r2SCAN on PBEsol geometries gives randomly distributed substitutional Cu on W sites in tungsten monocarbide in P-6m2, No. 187 (6% of W sites, equivalent to 2.9 per 100 total lattice sites) a N(E_F) of 0.20 states/(eV atom).

r2SCAN on HSE06 geometries gives As on Ga's site in beta-Ga2O3 in C2/m (charge +1, spin 1/2, on the Ga site with 4 O at a mean 1.84 Å, about Cs symmetry, nucleus: Ga with 6 O at 1.91 to 2.10 Å, 3.52 Å from the atom with the most spin, mean of 2 alike) (remark: this charge is never the stable one) an e²qQ/h for ⁶⁹Ga of 11.9 MHz and a Voronoi atomic spin population ρ of 0.004 electrons.

RPBE ΔSCF on r2SCAN+rVV10 geometries predicts that an N atom (in a molecule with no bond to the surface; bonded to 3 C) of intact adsorbed NEt3 on bare (111)-oriented copper surface (at a coverage of 1.14/nm²) (remark: not checked against measurements; a charge-transfer final state, so the main line may lie higher) has a core-level N 1s binding-energy shift (relative to N bonded to 3 C in gaseous NEt3, after adding the adsorbate-free surface's work function) of -0.59 eV.

PBEsol + harmonic transition-state theory on rescaled r2SCAN geometries and vibrations predicts that He_i diffusion in tantalum(III) nitride in P-62m, No. 189 (least favorable direction for diffusion, contained in the (001) plane) (remark: not checked against measurements; most of the impurity would be trapped at vacancies, so a measured diffusivity would be lower) has a log₁₀[D(100 °C)/(m² s⁻¹)] of -42.4, a log₁₀[D(400 °C)/(m² s⁻¹)] of -26.3, a log₁₀[D(800 °C)/(m² s⁻¹)] of -18.9, a diffusion E_a (local Arrhenius slope, 400 °C) of 2.67 eV and a log₁₀[D₀/(m² s⁻¹)] at 400 °C of -6.3.